Calculated properties

| crystal | space group | theory | V/N [Å^3/atom] |
|---|---|---|---|
| Hf4CoP | P4/nbm | r²SCAN | 17.9 |